First-principles data

CaTl3(111) in #221, 22.0 Å thick film / r²SCAN / near-Fermi-level density of states (DOS, window half-width ≈ 0.2 eV): 0.548 states/eV per atom
Sc2IrCo in Fm-3m, (110) surface, 11.1 Å film / PBEsol (remark: doubtful: the cells may be in different spin or electronic states, so their differences needn't come from the stated change) / near-Fermi-level density of states (DOS, window half-width ≈ 0.2 eV): 0.789 states/eV per atom